(11-20)-oriented BiNaSeTe surface (R3m), film 6.5 angstroms in thickness; PBE; calculated band gap: 0.60 eV
ordered In0.8Ga0.2As (Imm2); PBE (remark: doubtful); Debye temperature (elastic): 245.4 K
inverse spinel magnesium orthostannate (Imma), In_Sn defect, site fraction 1/4; r2SCAN+rVV10; total magnetization of the cell: 1 μ_B; highest spin magnetic moment among all atomic sites: 0.250 μ_B
Cs2NaAsO4 (P21/m), neutral Na vacancy, 32-atom cell; PBEsol; average outward breathing displacement of the defect's nearest neighbours: 0.120 angstrom; largest displacement of a host atom: 0.466 angstrom
ordered In0.4Ga0.4Al0.2P (Cm), In_Ga^0 defect (site 1 of 2), cell size N_atoms = 30; PBEsol; average outward breathing displacement of the defect's nearest neighbours: 0.137 angstrom; largest displacement of a host atom: 0.142 angstrom
(11-20)-oriented wurtzite aluminum arsenide surface (P63mc), film 4.0 angstroms in thickness; WC; ionization potential (IP): 5.64 eV; vs expt.: AlAs (F-43m): ionisation energy 6 eV
rock-salt TiN (Fm-3m), Sn substituting for Ti, 1 in 16; LDA; density of states within about 0.4 eV of the Fermi energy: 0.367 states/eV per atom
Bi2Te3 (bismuth telluride) (R-3m); LDA; calculated smallest direct gap: 0.174 eV; vs expt.: smallest direct gap 0.18 eV
CoRuSi2 (P21); PBE; atomic volume: 12.2 Å³/atom
Cd6SeS2Te3 (P31m); HSEsol (remark: doubtful: it includes the strain energy of another functional's geometry); enthalpy of mixing ΔH_mix from the P3m1 end members Cd2STe and Cd2SeTe: -1.092 meV per atom
ordered Mg0.75Zn0.25I2 (P-3m1); rev-vdW-DF2; calculated band gap: 2.10 eV
(10-10)-oriented VSc2N3 surface (P-3m1), film 5.2 angstroms in thickness; PET-OMat-S (machine-learned potential); surface energy per unit area: 2.06 J/m^2
Pb3S2Se (P-3m1), Te_Se defect, site fraction 1/4; HSEsol; calculated largest gap near EF: 0.383 eV; calculated HOMO-LUMO gap: 0.383 eV
Ta2Si (ditantalum silicide) (I4/mcm), Ni_Si defect, site fraction 1/8; LDA (remark: doubtful: it includes the strain energy of another functional's geometry); substitution energy E_sub: 0.36 eV
Zr2HfN3 (Immm); r2SCAN; atomic volume: 11.9 Å³/atom
SnCa3Te4 (Pm-3m); LDA; hole effective mass mh* harmonically averaged over directions: 0.046 m₀; VRH shear modulus G: 26.36 GPa; Young's modulus E in the Hill approximation: 66.37 GPa; Voigt-Reuss-Hill Poisson ratio ν_VRH: 0.259; longitudinal sound velocity vl (polycrystalline): 4.000 km/s; polycrystalline transverse sound velocity: 2.281 km/s